DFT results

InGaN$_2$ (P$\bar{4}$m2) by DFT-r2SCAN -> shear modulus 77 GPa, Young's modulus 200 GPa
W$_7$ReSi$_4$ (P4mm) by DFT-r2SCAN -> shear modulus 182 GPa, Young's modulus 450 GPa
Y$_2$Ge$_2$O$_7$ (yttrium digermanate) (C2/m) by DFT-r2SCAN -> shear modulus 50 GPa, Young's modulus 133 GPa
Zn4Sb2Te3 (I41/amd) by r2SCAN+rVV10 -> shear modulus 25 GPa, Young's modulus 65 GPa
Ca$_2$Sc$_2$O$_5$ (Pnma) by r2SCAN+rVV10 -> shear modulus 58 GPa, Young's modulus 149 GPa
nickeline (nickel monoarsenide) (P6$_3$/mmc) by DFT-r2SCAN -> shear modulus 58 GPa, Young's modulus 154 GPa
PrRhS$_3$ (Pnma) by DFT-r2SCAN -> shear modulus 48 GPa, Young's modulus 126 GPa
Ni$_3$Cu$_2$ (R$\bar{3}$m) by DFT-r2SCAN -> shear modulus 84 GPa, Young's modulus 220 GPa